DFT results

formula  space group  theory  result
ordered Sn₀.₇₅Ge₀.₂₅Te  #123  r2SCAN+rVV10  number of electrons in occupied 5s states per Sn atom 1.9; tin 5s band centre (filled states only, Fermi level at zero) -6.70 eV; number of electrons in occupied 5p states per Sn atom 2.0; number of electrons in occupied 4s states per Ge atom 1.9; germanium 4s band centre (filled states only, Fermi level at zero) -8.01 eV; number of electrons in occupied 4p states per Ge atom 2.1
Cl6 Er1 In1 Sr1  #163  r2SCAN+rVV10  atomic volume 32 Å³/atom